CaCoNiSiGe (space group P4mm)
functional: r²SCAN
theoretical density: 5.528 g/cc
average distance from each atom to its closest neighbor: 2.438 Å
a: 3.950 Å
unit-cell parameter c: 19.90 Å
mean Ni-site bond distance (CN = 4): 2.305 Å

Cu2Sc2GeSiSb2 (space group P-4m2)
functional: r²SCAN
theoretical density: 6.320 g/cc
average distance from each atom to its closest neighbor: 2.728 Å
a: 3.922 Å
unit-cell parameter c: 9.589 Å
mean Sc-site bond distance (CN = 8): 2.912 Å